Simulation summary

Calculations on trigonal Ga4MgLi [#164] with DFT-r2SCAN yield a theoretical energy gap of 0.00 eV.

Calculations on monoclinic Zr4AsTe5 [#8] with r²SCAN+rVV10 yield a magnetic moment of 0.00 Bohr magnetons per atom.

With r²SCAN+rVV10, we obtain for KSn(SO4)F [P-1] a splitting between the lowest and next conduction bands at the conduction band minimum of 0.36 eV, a minimum energy spacing between the highest and second-highest valence bands near the band edge of 1.13 eV, a lowest hole effective mass in any crystal direction of 0.78 m₀, an effective hole mass mh* along the direction of largest mass of 3.63 m₀, an abs(Ev↑ − Ev↓) of 0.00 eV and a VB1–VB2 splitting at the VBM of 1.30 eV.

Calculations on tetragonal Mo5As4 [#87] with DFT-r2SCAN yield an E_form of -0.32 eV per atom.

Calculations on cubic ZnMg3S4 [#215] with DFT-HSE06 yield a theoretical Eg (direct) of 4.14 eV.

Calculations on the (10-14) surface plane of hexagonal Ga2Ni3Sc [#194] with DFT-r2SCAN yield a r2SCAN energy change on adsorption of NH3 without dissociation of -1.21 eV.

With r²SCAN, of the electrons alone, at long wavelengths, we obtain for Ba6Sc2Al4O15 [P2/c] a birefringence of 0.022 and a refractive index (RI) of 1.905.

Calculations on tetragonal AgAlTe2 (silver aluminum telluride) [#122] with DFT-HSE06 yield an E_form of -0.50 eV per atom.

Calculations on monoclinic Ga8TmGd7O24 [#8] with DFT-r2SCAN yield a cell volume per atom of 11.2 Å^3/atom.

With DFT-HSE06, we obtain for orthorhombic GaOF [#65] a magnetic moment of 0.00 Bohr magnetons per atom.

Calculations on triclinic Zn24Mg7SrO32 [#1] with r²SCANh yield a theoretical E_gap with SO coupling of 2.72 eV, a ρ_calc of 5.08 g cm⁻³ and an energy above the convex hull of competing phases of 39 meV atom⁻¹.

With DFT-r2SCAN, we obtain for the (10-10) surface plane of hexagonal InAu3Ag3 [#176] a surface energy σ of 0.89 J/m².

With DFT-r2SCAN, we obtain for rhombohedral InZr2N [#166] a B0 of 139 GPa.

With GW (G0W0@r²SCAN), we obtain for orthorhombic NdAsTe [#62] (start: r²SCAN) (remark: 4f levels left out) a theoretical energy gap of 0.60 eV.

Calculations on tetragonal GaNaTe2 [#140] with r²SCAN+rVV10 yield a shear modulus G of 11 GPa and a Young modulus of 28 GPa.

With DFT-r2SCAN, we obtain for tetragonal RuNb4Ta4 [#139] a ρ_calc of 12.70 g cm⁻³, an energy above the convex hull of competing phases of -6 meV atom⁻¹, an E_coh per atom of 7.26 eV per atom and a density of states at the Fermi level of 1.00 per eV per atom.

Calculations on hexagonal Sn5GaMn6Zr [#187] with DFT-r2SCAN yield a theoretical energy gap of 0.00 eV.

Calculations on a cobalt interstitial (Co(i)) in orthorhombic In4As3P [#25] with r²SCAN+rVV10 yield a relaxation volume of one Co interstitial of 10.1 Å^3 and a change in total magnetic moment of the cell on adding one Co atom of 1.07 μB.

Calculations on the (01-11) surface plane of trigonal Co3Fe2Ge [#164] with DFT-r2SCAN yield an E_vac − EF of 3.99 eV.

Calculations on LuAP (LuAP) with r²SCAN+D4 yield a magnetic moment of 0.00 Bohr magnetons per atom.

With r²SCANh, we obtain for triclinic Cd4PbAg7Ge4S16 [#1] an E_form of -0.44 eV per atom.

With r²SCAN+rVV10, we obtain for Ag2TiTe3 [C2/m] an E_form of -0.41 eV per atom.

With r²SCAN+U, we obtain for the (100) surface plane of monoclinic Mn3Tl2F8 [#12] a surface energy σ of 0.09 J/m².

Calculations on the (116) surface plane of tetragonal In3ZnZr2 [#109] with DFT-r2SCAN (remark: on the first side of (116), next to Zr) yield a NH3 dissociation barrier relative to the adsorbed molecule at the r2SCAN level of 0.98 eV and a transition-state energy ETS for dissociative adsorption of NH3 (r²SCAN) of -0.179 eV.

Calculations on the (210) surface plane of stishovite (silica) with DFT-r2SCAN yield a surface energy σ of 1.68 J/m². Measurements on SiO2 (amorphous) find a mean surface energy of 0.259 J/m² (296 K, surface enthalpy, dried precipitated silica gel, heat of solution calorimetry).

Calculations on the (0001) surface plane of hexagonal Sc2Y3Ge3 [#193] with DFT-r2SCAN yield an E_vac − EF of 2.76 eV.

With RPBE, we obtain for the (11-20) surface of Mg7Hg2 [P-3m1] a ΔE_ads of undissociated H2O at the RPBE level of -0.37 eV.

With the study of a defect in HSE06 (with r²SCAN's lattice and size correction), we obtain for a hydrogen interstitial (H(i)) in orthorhombic LiRb2PO4 [#36] a donor ionisation energy EC − ED calculated with HSE06 of 2.28 eV, a HSE06 acceptor ionisation energy of the defect, measured from the top of the valence band of 4.07 eV, a HSE06-calculated depth ΔE of the deepest defect level from the closer of Ec and Ev of 2.28 eV and a HSE06 ΔE_form(H_i, q = +1) at the top of the valence band with the chemical potential taken from H2 gas of -1.29 eV.

Calculations on triclinic Ga3IrN20O56 [#1] with DFT-r2SCAN (remark: the magnetic order is undecided) yield a largest local moment of 1.00 μB, a saturation magnetisation μ_0M_s of 0.02 T and an energy by which FM order is favored over the best competing order of 0.0 meV per magnetic atom.

With r²SCAN+rVV10, we obtain for the (100) surface of rock-salt TbSe [Fm-3m] an E_vac − EF of 2.75 eV.

Calculations on Cu8AlSi2 [P-3m1] with DFT-r2SCAN yield a magnetic moment of 0.00 Bohr magnetons per atom.

Calculations on the dilute limit of Rh doping in rhombohedral Hf5Sc3N8 [#166] with DFT-r2SCAN yield a Rh solution enthalpy of 2.38 eV, an enthalpy of solution of Rh at saturation of 2.89 eV and a V(cell with one Rh solute) − V(pristine cell) of 0.1 Å^3.